Computed values

Q: What does DFT-r2SCAN give for an O DB back-bonded to one Si near SiO₂/Si(001), structure model 3 (5.3 Å into the amorphous SiO2 from interface 1, total charge 0, reaction: O-H → bare O + H on a nearby anion) (remark: one path at one site in one model; only H's modes are counted; not checked against measurements)?
A: The zero-point correction to the forward barrier (with hydrogen) is -0.088 eV, the zero-point correction to the forward barrier (with deuterium) is -0.062 eV, the zero-point correction to the reverse barrier (with hydrogen) is -0.092 eV, the zero-point correction to the reverse barrier (with deuterium) is -0.065 eV, the zero-point correction to the reaction energy (with hydrogen) is 0.004 eV and the zero-point correction to the reaction energy (with deuterium) is 0.003 eV.

Task: estimate the DFT-r2SCAN result for a Si dangling bond backed by two Si and one Ge near the SiO₂/Si₀.₇₅Ge₀.₂₅(110) interface, with the Si₀.₇₅Ge₀.₂₅ strained to Si (0.8 Å into the Si0.75Ge0.25 from interface 2, total charge 0, reaction: Si• + H2O → Si-OH + H) (remark: one path at one site in one model; the bonds that change differ from those named; the released atom ends up bonded, not free; only H's modes are counted; not checked against measurements).
Answer: zero-point correction to the forward barrier (with hydrogen) -0.187 eV, zero-point correction to the forward barrier (with deuterium) -0.132 eV, zero-point correction to the reverse barrier (with hydrogen) -0.067 eV, zero-point correction to the reverse barrier (with deuterium) -0.047 eV, zero-point correction to the reaction energy (with hydrogen) -0.120 eV and zero-point correction to the reaction energy (with deuterium) -0.085 eV